DFT results

The N–Sc complex (N(O)–Sc(Hf)) in HZO (HfZrO₄) (space group Pc, no. 7) (polar orthorhombic phase, Hf and Zr in alternate (001) planes, charge +3, spin 1/2, on the O site with 2 Hf and 1 Zr at a mean 2.11 Å, about C1 symmetry, nucleus: Zr with 7 O at 2.09 to 2.31 Å, 3.06 Å from the atom with the most spin) was studied in PBEsol on HSE06 geometries (remark: the isotropic part is numerically unsure by about 3 MHz; the isotropic part lacks core polarization), where its ⁹¹Zr isotropic hyperfine coupling constant equals -22.6 MHz.

The F–F complex (F(O)–Fᵢ) in monoclinic zirconia (charge -1, spin 1/2, on the O site with 3 Zr at a mean 2.09 Å, about C1 symmetry, nucleus: Zr with 7 O at 2.05 to 2.21 Å, 4.08 Å from the atom with the most spin) was studied in DD-PBE0 on HSE06 geometries (remark: hardly checked against measurements for such a metal; much of the isotropic part may be the PAW potential's error; the isotropic part is numerically unsure by about 3 MHz; the orbital term is left out, and may be large; the isotropic part lacks core polarization), where its ⁹¹Zr isotropic hyperfine coupling constant equals -5.85 MHz.